First-principles data

With HSE, we obtain for V_In in bixbyite In2O3 [Ia-3, cubic] (charge -2, spin 1/2, on the In site with 6 O at a mean 2.19 Å, about C1 symmetry, nucleus: In with 6 O at 2.09 to 2.28 Å, 4.91 Å from the atom with the most spin) (remark: this charge is never the stable one; the isotropic part lacks core polarization) an isotropic part of the ¹¹⁵In hyperfine interaction of -20.0 MHz and a ¹¹⁵In dipolar hyperfine coupling T (A∥ = A_iso + 2T) of 0.57 MHz.